{"formula": "DyBiTe3", "sg": "R3m", "xc": "HSE06+D3", "calculated density [g cm⁻³]": 7.85, "ΔE vs. competing phases [meV/atom]": 46}